DFT results

a-Si4O5N2, reaction Si-O + HF → Si-F + H-O of one molecule with one Si-O bond, scission of one 1.64 Å bond chosen for its low-lying transition state, with 3 O and 1 N around the attacked silicon and 2 Si subtending 125° at the leaving oxygen / r2SCAN+rVV10 (remark: a learned potential made the glass; the attacked bond doesn't fully break) / calculated gap of the cell at Γ (at the transition state): 4.33 eV / calculated gap of the cell at Γ (in the product): 4.37 eV
LiF (100), reaction Li* + F* + 2 PMe3(g) → Li vacancy + LiF(PMe3)2(g) at a top Li atom (originally bonded to 5 F), 1.18 nm² surface cell / ωB97M-V//r2SCAN+rVV10 (remark: not checked against measurements) / overall reaction energy per atom removed: 2.75 eV
CuAl2 (I4/mcm), free-standing 0.43 nm diameter [100] nanowire, 6 atoms per repeat, as Al4Cu2 / PBEsol on rescaled r2SCAN geometries (remark: not checked against measurements; partly reconstructed from the ideal cut) / excess energy over the bulk crystal (0 K): 1.387 eV/atom / excess energy per nominal surface area (0 K): 1.65 J/m²
SiN(CH3)2(ads) + H(ads) → HN(CH3)2(ads) + Si(ads) on Si-terminated tetragonal WSi2(112) / harmonic transition-state theory on RPBE//rev-vdW-DF2 (remark: the saddle is only one stage's, and another may be higher; DFT didn't follow the whole path) / log10 of the forward rate constant in s⁻¹ (200 °C, per site at unit coverages): 1.8 / log10 of the forward rate constant in s⁻¹ (300 °C, per site at unit coverages): 3.8 / log10 of the forward rate constant in s⁻¹ (400 °C, per site at unit coverages): 5.2 / log10 of the backward rate constant in s⁻¹ (300 °C, per site at unit coverages): 3.5
freestanding (001)-oriented rutile TiO2 (P42/mnm) film 10 cation layers thick, 4 adsorbed NH3 per face in a 2×2 cell (84 Å²) / one-shot HSE06 on r2SCAN+rVV10 orbitals and geometries (remark: not checked against measurements; these methods wrongly put other TiO2 phases below rutile) / energy relative to the bulk rutile (P42/mnm) phase and free NH3 at 0 K: 150.3 meV per cation
polar orthorhombic HfO2 (space group 29) with a cation-site Ce fraction of 3.12%, cell relaxed to zero stress, single Hf31CeO64 SQS, all units switched together via the tetragonal structure / DFT-LDA (remark: not checked against measurements) / switching barrier: 70.2 meV per formula unit / energy of the reversed state relative to the start, with the dopants left in place: -0.1 meV per formula unit / spontaneous polarization (half the charge switched along c): 55.5 μC/cm²
B at the (10-12)[1-210] symmetric tilt grain boundary of hcp Ru, one impurity atom per 0.69 nm² / r2SCAN meta-GGA (remark: only its sign was checked against measurements) / Rice-Wang change in the work of separation per solute atom (negative if embrittling) (solute at its most stable site on either fracture surface): -1.09 eV / change in the work of separation per area (solute at its most stable site on either fracture surface): -0.25 J/m²
SiGe (space group F-43m) doped with 2.2×10²⁰ cm⁻³ Al occupying 0.926% of the Si sublattice, neutral dopants arranged periodically in an ordered alloy, cell fixed to the undoped r2SCAN cell / r2SCAN meta-GGA (remark: not checked against measurements) / change from spin-orbit coupling in the Fermi level's depth in the band (undoped host with as many holes in rigid bands): 0.051 eV